First-principles data

the reaction Hf(NH)Cl3* → Hf(NH)Cl2* + Cl* on Hf/N-terminated HfN(100)
functional: harmonic transition-state theory on rev-vdW-DF2
remark: this method missed its lab check on barriers
log10 of the forward rate constant in s⁻¹ at 200 °C: 3.6
log10 of the forward rate constant in s⁻¹ at 300 °C: 5.2
log10 of the forward rate constant in s⁻¹ at 400 °C: 6.4
log10 of the site-normalized backward rate constant in s⁻¹ at unit coverages, 300 °C: 11.2

polar orthorhombic (Pca21) ZrO2, (011) film at -3% biaxial strain, lowest unconstrained path found for polarization reversal in 32 formula units
functional: HSE06 on r2SCAN+rVV10 geometries
remark: not checked against measurements; the path passes a structure below both polar states
ferroelectric switching barrier: 8.9 meV per formula unit

fluorinated wurtzite ZnO(10-10) slab, 11.9 F per nm², surface Zn atom (bonded to 2 O and F, and to Cl of the adsorbate; 1.2 Å below the adsorbate-free surface's top heavy atom) beside reacted SiMe3Cl (split into C3H9Si (on F) and Cl (on Zn)), at a coverage of 0.75/nm²
functional: r2SCAN on r2SCAN+rVV10 geometries
remark: the surface is metastable, as it has a lower form; other products may be lower
ground-state QTAIM charge of Zn: 1.32 e
net Bader charge of the core-ionized zinc atom, core-hole charge included: 1.89 e

AlN, Zr–B complex (ZrAl–BAl), charge -1, Cs symmetry, local vibrational mode: the 2nd highest of 2
functional: PBEsol at r2SCAN's lattice
remark: may lie within the host's longitudinal optical band
vibrational frequency in the harmonic approximation: 939 1/cm

Si, Pt–In complex (PtSi–InSi), net spin moment: 1 μB for charge 0, 0 μB for charge -1
functional: HSE06
remark: such values missed their lab check
E_rel (q = 0, from the q = -1 geometry): 0.15 eV
mean number of phonons emitted (Huang–Rhys factor) on relaxing in charge state 0 from the charge -1 geometry: 11
effective phonon energy at charge 0, 0/-1 configuration coordinate: 13 meV
E_rel (q = -1, from the q = 0 geometry): 0.17 eV
mean number of phonons emitted (Huang–Rhys factor) on relaxing in charge state -1 from the charge 0 geometry: 13
effective phonon energy at charge -1, 0/-1 configuration coordinate: 13 meV

zinc-blende GaAs (F-43m), O on As's site next to interstitial H, net spin 0 μB at charge +2 and 1 μB at charge +1
functional: DD-r2SCAN
remark: one charge is never the lowest (negative U); one vibration describes it poorly; such barriers missed their lab check, and real ones can be far lower
classical activation energy for hole capture at charge +1, from the CC diagram: 0.00 eV
Marcus barrier height for hole trapping at the defect with charge +1: 0.00 eV

α-quartz GeO2, N–Hf complex (NO–HfGe), charge +1, spin 1, about C1 symmetry, nucleus: Ge with 3 O at 1.73 Å and 1 N at 1.90 Å, 1.9 Å from the atom with the most spin
functional: HSE06
germanium-73 quadrupole coupling constant (QCC): -20.4 MHz
asymmetry parameter η: 0.73
net spin within the atom's Voronoi cell: 0.000 electrons
local s-channel spin population (PAW-sphere projection): -0.010 electrons
p-orbital spin population in the atom's PAW sphere: -0.019 electrons
d contribution to the site's PAW-sphere spin magnetisation: 0.012 electrons

α-cristobalite SiO2(101) with 4.9 single silanols per nm², etch step (*CH2)SiF(CH3)2 + HF(g) + NH3(g) → *CH3 + NH3(g) + SiF2(CH3)2(g) (HF breaking the last Si-C back bond, with NH3 as the proton's relay), 1.63 nm² cell
functional: r2SCAN+rVV10
newly formed C–H bond distance in the product state: 1.09 angstrom

amorphous In-Ga-Zn oxide (In:Ga:Zn = 10:1:1), In atom (bonded to 5 O; to 6 O without the defect; 3.95 Å from the defect) at interstitial H (charge +1; as a hydroxyl; nearest metals Ga at 2.4 Å, In at 2.6 Å, In at 2.8 Å, In at 2.9 Å and Zn at 3.2 Å)
functional: r2SCAN
remark: not checked against measurements; a learned potential made the glass; includes a lasting rearrangement of the glass; without the cell's charged background, about 0.2 eV higher per unit of positive charge; with the core hole its sign may differ
In 1s binding energy shift in the initial-state approximation, relative to the In mean in the pristine film: -0.17 eV
ΔE_B(In 1s, initial state) with respect to the same site in the defect-free cell: 0.17 eV

hydroxylated anatase TiO2(001) surface (4.7 terminal OH/nm²), surface O atom (bonded to 2 Ti, and to Hf of the adsorbate; 0.9 Å below the adsorbate-free surface's top heavy atom) beside intact adsorbed HfI4, at a coverage of 0.78/nm²
functional: r2SCAN ΔSCF on r2SCAN+rVV10 geometries
remark: its lab check passed, but had no case like this; the real surface's full reconstruction is left out
O 1s BE (vs. E_vac of the adsorbate-free surface, one-point calibration to experiment): 535.88 eV
O 1s core-level shift with respect to the substrate line: 0.23 eV
O 1s core-level shift excluding final-state screening, relative to the same line of the substrate: 0.16 eV
O 1s final-state shift vs. the substrate line: 0.07 eV

non-crystalline In–Ga–Zn oxide with [In]:[Ga]:[Zn] = 1:2:1, Ga atom (bonded to 4 O; 3.97 Å from the defect) at an O vacancy holding one H (charge +1; as H on metal; the missing O was bonded to 1 In and 2 Ga; nearest metals Ga at 1.9 Å, In at 2.1 Å, Ga at 2.4 Å, Zn at 2.8 Å and In at 3.6 Å)
functional: LAK on r2SCAN geometries
remark: such values missed their lab check; a learned potential made the glass
C_Q(⁷¹Ga): -17.3 MHz

W substituting for Si near the interface between Si4O5N2 and Si(001), mixed N/O coordination (1 N, 3 O), 1.4 Å inside a-Si4O5N2 from interface 2
functional: HSE06
remark: one site in one model; includes a wider rearrangement of the stack; this method missed its lab check
disproportionation energy U_eff for 2 D^q → D^(q+1) + D^(q−1), q = +1: 1.30 eV

perovskite BaTiO3:C (1 C_Ti per 8 f.u.), fully relaxed, space group R3m, pseudocubic a ≤ b ≤ c, single-domain response at constant strain, 0 K
functional: LDA
remark: the same calculation in r2SCAN+rVV10 missed its lab check; functionals give different forms of the perovskite cell; seems to include a switch that may be irreversible; the cell is polar, so this may be a frozen ferroelectric's response
ε_r along c between E = −1 and +1 MV/cm: 149
dielectric polarization induced by a c-axis bias of 1 MV/cm of the stiffer polarity: 4.53 μC/cm2
electrostatic energy density stored under a c-axis field of 1 MV/cm in the stiffer sense: 2.08 J/cm³
electric polarisation induced by a 1 MV/cm field in the more polarisable sense of the c axis: 21.63 μC/cm2
dielectric energy storage density at 1 MV/cm along the more polarizable of the +c and −c directions: 9.06 J/cm³

bare C54-TiSi2(001), intact adsorbed PCl3, coverage 0.64 per nm²
functional: r2SCAN on r2SCAN+rVV10 geometries
remark: the thin slab distorts; the surface is metastable, as it has a lower form; at best metastable, as a reacted form is lower
work function Φ of the adsorbate/substrate system: 4.13 eV

SiC (No. 186), B_Si at the Si core of the vacancy-type Frank partial dislocation, polytype 4H, Burgers vector b = 1/4[0001], line sense ⟨11-20⟩, fault lying in (0001), best core structure located, defects 12.3 Å apart along the core
functional: r2SCAN
nearest-neighbour distance of B in the bulk, charge state -1: 1.76 angstrom
Lowdin charge of B, bulk defect in charge state -1: 0.10 e

Rh(C2H4)2(acac) adsorbed on the (211) facet of rhodium precovered with 4.5 Si per square nanometre, 1.78 nm² cell, acac: acetylacetonate
functional: rev-vdW-DF2
remark: this method missed its lab check on clean surfaces
adsorption energy, with more negative values meaning stronger binding: -2.92 eV

a-Ga-Zn-O (cation ratio Ga:Zn = 1:1), O atom (bonded to 3 Ga; 2.56 Å from the defect) at interstitial H (charge -1; as a hydroxyl; nearest metals Zn at 2.5 Å, Ga at 2.6 Å, Ga at 2.6 Å, Zn at 2.7 Å and Zn at 2.9 Å)
functional: LAK on r2SCAN geometries
remark: such values missed their lab check; a learned potential made the glass; metals trap two of the electrons
¹⁷O quadrupole coupling constant (C_Q): 5.78 MHz

HfB2 (P6/mmm), Si on Hf's site
functional: PBEsol on r2SCAN geometries
remark: not checked against measurements; may not be converged with the cell's size
defect formation energy of dissolved Si, chemical potentials fixed by bulk Si and bulk Hf: 6.10 eV

H_i defect in amorphous In-Hf oxide, cation ratio In:Hf = 5:1, q = +1, H attached to an O that binds In at 2.24 Å, 2.25 Å and 2.26 Å, with the second-nearest O 1.62 Å from H
functional: r2SCAN
remark: a learned potential made the glass; this method's wavenumbers just missed their lab check
ν_O-H (harmonic): 3014 1/cm
O–H bond length: 1.000 angstrom
Bader net charge on hydrogen: 0.63 e

Ta (Im-3m), randomly placed Re atoms on Ta sites, 3.0 per 100 lattice sites, atoms at rest, averaged over directions
functional: r2SCAN + Kubo-Greenwood on PBEsol geometries
ρ_0: 3.5 μΩ·cm
residual resistivity per unit defect concentration: 1.2 μΩ cm per % of sites

As on Al's site near the interface of Al2O3 on cation-terminated In0.5Ga0.5As(001), 3.2 Å into the amorphous Al2O3 from interface 1, the upper cation-terminated (001) face of In0.5Ga0.5As against Al2O3, at a site bonded to 4 O, Fermi level at the VBM of In0.5Ga0.5As, against grey As and fcc Al
functional: HISS
remark: one site in one model; a hybrid's energy for a metal is a doubtful reference; not checked against measurements
formation energy (q = +2): 5.91 eV
formation energy (q = +1): 7.20 eV

non-crystalline In–Ga–Zn oxide with [In]:[Ga]:[Zn] = 1:4:1, O atom (bonded to 3 Ga at 1.84 to 1.95 Å), undefected host, quenched structure no. 5
functional: r2SCAN with semicore states
remark: such values missed their lab check; a learned potential made the glass
¹⁷O quadrupole coupling constant (C_Q): 5.86 MHz

splitting of surface-bound SiH3CH3 into surface-bound SiH2CH3 and H on the Ni/Si-terminated (111) face of NiSi already carrying 8.6 CO adsorbates per square nanometer, in-plane cell area 1.16 nm²
functional: RPBE//rev-vdW-DF2
remark: the surface itself rearranges; the reactant is unbound in this method, so this means little
barrier height from the adsorbed reactant to the transition state: 1.49 eV

(0001)-oriented β-Si3N4 with 6.0 NH2 and 6.0 NH surface species per nm², band of the skeletal bend at C bonded to O and Ru (mixed with the skeletal bend at Ru bonded to six C and N; the higher in wavenumber of 2 such; one mode per cell) at the reacting site after the step Ru(chd)(CO)3 → Ru(chd)(CO)2* + CO (chd = 1,3-cyclohexadiene), in-plane cell area of 1.5 nm²
functional: rev-vdW-DF2
remark: not checked against measurements; the product may have lower forms; less sure, as it couples to atoms that were held
IR intensity per cell with the field normal to the surface: 0.2 km/mol